Computed values

formula & symmetry & system & functional & remark & total magnetic moment per atom [Bohr magnetons per atom] \\
\hline
Co1 Ir1 & P-3m1 & (10-10)-oriented surface, 6.9 Å film & hybrid DFT (HSE06) & - & 1.12 \\
Co2 Mg1 Nb1 & - & thin (110)-oriented layer, about 9 Å thick, with Ni for the outermost Co & DFT (r2SCAN) & - & 0.16 \\
Co3PdNi & Cmcm & (001) surface, 8.1 Å film & DFT (r2SCAN) & - & 1.36 \\
Cu1 Fe2 Pd6 & Fmmm & (100)-oriented surface, 5.8 Å film & DFT (PBEsol) & - & 0.93 \\
MoTlOCl4 & C2 & sheet, 2 layers & HSE12s & - & 0.14 \\
Ca1 Fe1 Ge2 Mn1 & I-4m2 & (100)-oriented surface, 5.8 Å film & HSE12s & - & 1.22 \\
F6 Mn2 Sr1 & C2/m & - & DFT (r2SCAN) & not the ground state & 1.11 \\
uranium trialuminide & Pm-3m & (111)-oriented surface, 4.9 Å film & PBEsol+SOC & not the ground state & 0.57 \\
Fe1 O12 Sc4 V3 & P-1 & - & GAM & - & 0.50 \\
Fe1 Ga5 Ru4 & P4/mmm & (101)-oriented surface, 11.7 Å film & HSE03 & - & 0.38 \\
FeTi2O5 & Cmcm & (001) surface, 15.0 Å film & HISS & - & 0.50 \\
manganese(II) fluorosulfate & P-3 & - & rVV10 & - & 0.45 \\